Simulation summary

gas-phase reaction SrEt2 → SrEt + Et by ωB97M-V//PBE0-D3(BJ) (remark: not checked against measurements) -> bond dissociation enthalpy at 298 K 179.2 kJ mol⁻¹, Gibbs free energy change of the reaction at 298 K and 1 bar 130 kJ mol⁻¹, Gibbs free energy change of the reaction at 500 K and 1 bar 95 kJ mol⁻¹, Gibbs free energy change of the reaction at 700 K and 1 bar 60 kJ mol⁻¹
a-InGaZnO (In:Ga:Zn = 1:1:2), In atom (bonded to 6 O; 3.62 Å from the defect) at interstitial H (charge -1; as H on metal; nearest metals Zn at 1.7 Å, Ga at 1.7 Å, Zn at 2.9 Å, Zn at 3.0 Å and In at 3.3 Å) by r²SCAN (remark: such values missed their lab check, which had only other elements; a learned potential made the glass; usually not the lowest form at this charge; includes a lasting rearrangement of the glass) -> ¹¹⁵In NQCC (C_Q) -179 MHz, EFG asymmetry parameter η 0.81
Ca and Si co-doped wurtzite GaN (8.33% and 8.33% of cation sites, respectively), stress-free, one quasi-random Ga40Ca4Si4N48 cell by r²SCAN+rVV10 (remark: not checked against measurements) -> ε⊥^S (static, E ⊥ c) 10.08, low-frequency dielectric constant for E ∥ c, clamped cell 11.01
H-covered silicon (001) surface with 2×1 periodicity, apart from the reaction site, containing one subsurface Sn atom just under the reaction site, reaction SiH2Cl2(g) → SiH2Cl* + Cl* (dissociative adsorption) at the two atoms of one dimer (bare Si and bare Si), 2.36 nm² cell by transition-state theory on rev-vdW-DF2//r²SCAN+rVV10 (remark: r2SCAN+rVV10 missed its lab check on barriers) -> log10 k (s⁻¹) for barrier crossing from the adsorbed state, 800 °C 11.3, log10 k (s⁻¹) for barrier crossing from the adsorbed state, 1000 °C 11.4
an isolated pair of neutral Pd and Re atoms, lowest electronic state found, spin-unrestricted by scalar-relativistic r²SCAN (remark: spin-contaminated, so the true ground state's may differ) -> number of spin-up minus spin-down electrons with the atoms 0.4 Å apart 1, number of spin-up minus spin-down electrons with the atoms 1.1 Å apart 1
methylated amorphous SiO2 with 2.8 Si-CH3/nm² and 1.4 OH/nm² (model of SiOCH), dicarbonyl(methylcyclopentadienyl)(nitrosyl)molybdenum adsorbed, 1.45 nm² cell by transition-state theory on ωB97M-V//r²SCAN+rVV10 (remark: not checked against measurements; one patch of a glass that a learned potential made; the slab may have a lower form) -> Arrhenius activation energy Ea,des for desorption of the intact molecule, T = 250 °C 0.82 eV, log10 of the molecular desorption rate constant in s⁻¹ at 150 °C 8.7, log10 of the molecular desorption rate constant in s⁻¹ at 250 °C 10.6, log10 of the molecular desorption rate constant in s⁻¹ at 350 °C 11.9, log10 of the molecular desorption rate constant in s⁻¹ at 450 °C 12.8
CH2NH2* → CH2NH* + H* on Mo(321) by optB88-vdW//rev-vdW-DF2 (remark: the same calculation in rev-vdW-DF2 missed its lab check) -> activation barrier relative to the adsorbed reactant 1.06 eV
clean CoSi2(111) surface with Si–Co–Si trilayer termination, O atom (bonded to N, and to Si of the surface) of intact adsorbed NO, coverage 0.91 per nm² by PBEsol ΔSCF on r²SCAN+rVV10 geometries (remark: its lab check passed, but had no case like this) -> binding energy of the O 1s photoemission line (zero at the Fermi level, calibrated using one measured line) 531.35 eV
NiAl in Pm-3m, Mo on Al's site, rich limits set by the pure elements or spontaneous vacancies, ignoring other compounds by optB86b-vdW on r²SCAN geometries (remark: not checked against measurements) -> solution energy of Mo under Ni-rich conditions, relative to bulk Mo 0.97 eV, solution energy of Mo under Al-rich conditions, relative to bulk Mo 2.04 eV
scandium and niobium co-doped tetragonal-phase Hf0.5Zr0.5O2 (P42/nmc), at 12.5% and 12.5% of cation sites, respectively, stress-free, one quasi-random Hf12Zr12Sc4Nb4O64 cell by r²SCAN+rVV10 -> effective coordination number (ECN) of Sc 6.5, d_mean(Sc), bond length 2.160 angstrom, effective coordination number (ECN) of Hf 6.7, d_mean(Hf), bond length 2.136 angstrom, effective coordination number (ECN) of Zr 6.6, d_mean(Zr), bond length 2.146 angstrom
hydroxylated α-Al2O3(0001), with 15.3 bridging OH per nm², O atom (in C2F3O2; bonded to C; accepting an H bond from O) of the adsorbed product of the step OH* + CF3COOH → O2CCF3* + H2O, coverage 0.73 per nm² by r²SCAN+rVV10 (remark: the product may have lower forms) -> bond distance R(O–C) 1.22 angstrom, length of the hydrogen bond accepted from oxygen, measured between H and the acceptor 1.68 angstrom, vertical offset Δz from the highest non-H atom of the pre-adsorption surface 2.1 angstrom
Sn on In's site with added H near the interface of amorphous Al2O3 on amorphous In3GaZn2O8, 0.0 Å into the amorphous Al2O3 from interface 1 by HISS (remark: one site in one model; shallow levels aren't counted) -> lowest-formation-energy charge state across the whole amorphous In3GaZn2O8 band gap 2 e